| formula | space group | case | functional | remark | result |
|---|---|---|---|---|---|
| zinc metavanadate | Amm2, #38 | - | DFT-r2SCAN | - | softest optical mode frequency at q = 0 (negative if unstable) 47.05 cm^-1; orientationally averaged electronic relative permittivity εr,∞ 3.796; long-wavelength index of refraction (isotropic average) 1.948 |
| La2AsBi | R-3m | - | MACE-MPA-0 (machine-learned potential) | - | softest optical mode frequency at q = 0 (negative if unstable) 82.35 cm^-1 |
| Hg3CdO4 | Pm, #6 | +1% (010) biaxial strain | r2SCAN+D3(BJ) | - | softest optical mode frequency at q = 0 (negative if unstable) 47.66 cm^-1 |
| AlInSrGe2 | P3m1, #156 | - | PET-OMAD-S (machine-learned potential) | - | softest optical mode frequency at q = 0 (negative if unstable) 64.01 cm^-1 |
| Ga2Ag2STe3 | P3m1, #156 | - | r2SCAN+D3(BJ) | - | softest optical mode frequency at q = 0 (negative if unstable) -48.61 cm^-1 |
| MgMn3Se3Te | P3m1 | - | MACE-MPA-0 (machine-learned potential) | not the ground state | softest optical mode frequency at q = 0 (negative if unstable) 31.45 cm^-1 |
| Al4NAs2P | R3m | - | DFT-PBEsol | - | softest optical mode frequency at q = 0 (negative if unstable) 59.65 cm^-1 |
| Pt2Mo | Immm, #71 | -3% [010] uniaxial strain | DFT-PBEsol | - | softest optical mode frequency at q = 0 (negative if unstable) 118.0 cm^-1 |
| AlAgTa2 | I4/mmm, #139 | - | SevenNet-l3i5 (machine-learned potential) | - | softest optical mode frequency at q = 0 (negative if unstable) 95.79 cm^-1 |
| Mg2CdSeTe2 | C222, #21 | - | SevenNet-l3i5 (machine-learned potential) | - | softest optical mode frequency at q = 0 (negative if unstable) 29.89 cm^-1 |
| In2Rh3Nb | P4/mmm, #123 | - | DFT-HSE06 | - | softest optical mode frequency at q = 0 (negative if unstable) 80.45 cm^-1 |
| ZnNiRhCa2 | Imm2, #44 | - | PET-OMat-S (machine-learned potential) | - | softest optical mode frequency at q = 0 (negative if unstable) 98.84 cm^-1 |